W₃S₂Se₂Te₂ [P3m1, trigonal], P = 1.5 GPa | r2SCAN+rVV10 | hole effective mass mh* harmonically averaged over directions 0.972 m_0
KGaBr₆ [P1, triclinic], in the unit cell of RbGaBr₆ | r²SCAN (remark: doubtful) | hole effective mass mh* harmonically averaged over directions 3.408 m_0